Computed values

AgCu₂GaS₄ [Pmn2₁] by r²SCAN → density of states N(E) averaged over approximately E_F ± 0.4 eV 0.662 states/eV per atom
TiVMoCo [F-43m] by MACE-MPA-0 (machine-learned potential) → E_f -0.19 eV/atom
HgGa4As4Se [R3m] by PBE0 → computed maximum gap around the Fermi energy 1.566 eV, computed occupied-unoccupied gap 1.566 eV
ordered Hf₀.₈Zr₀.₂S₀.₂Te₁.₈, neutral Te vacancy defect (site 7 of 9) in a sheet, supercell size: 30 atoms by HSE → computed occupied-unoccupied gap 0.000 eV
B7P2As3Sb2 [R3m], Ge substituting for P (site 1 of 2), 1 in 6 by r²SCAN (remark: doubtful) → energy of substitution 1.35 eV
B33 HfPt [Cmcm], neutral Pt-on-Hf antisite, 24-atom cell by GGA-PBEsol → density of states N(E) averaged over approximately E_F ± 0.4 eV 0.529 states/eV per atom
β-Al2TiO5 [Cmcm] by HISS → computed maximum gap around the Fermi energy 5.717 eV, computed occupied-unoccupied gap 5.717 eV
YB [Cmcm], (100) surface plane, thickness t = 8.8 Å by HISS → computed bandgap 0.00 eV
K₂HfH₆ [P6̄2m], Rb on the K site, with 8.33% rubidium by DD-PBE0 (remark: doubtful: differences from other cells or methods may come from unequal k-meshes, smearings or other settings) → computed maximum gap around the Fermi energy 5.916 eV, computed occupied-unoccupied gap 5.916 eV
SrMnP [P4/nmm], Fe on the Mn site, 1 in every 8 substituted by SevenNet-0 (machine-learned potential) → energy of substitution 0.11 eV
ordered Ge₀.₆₂₅Si₀.₃₇₅ [P4̄m2], In on the Ge site (site 3 of 3), 1 in every 20 substituted by r²SCAN → energy of substitution 0.75 eV
Ti₂NbMo₅ [I4/mmm], neutral Mo vacancy defect (next to 2 Mo, 2 Nb and 4 Ti), supercell size: 32 atoms by AM05 → density of states N(E) averaged over approximately E_F ± 0.4 eV 1.040 states/eV per atom